DFT results

With PBE+D3(BJ), we obtain for YTaBr₇Cl [P1, no. 1] a mean nearest-neighbour distance of Br of 2.562 Å.

With PBE+D3(BJ), we obtain for HfZrBr₂Cl₆ [P1, no. 1] a mean nearest-neighbour distance of Br of 2.551 Å.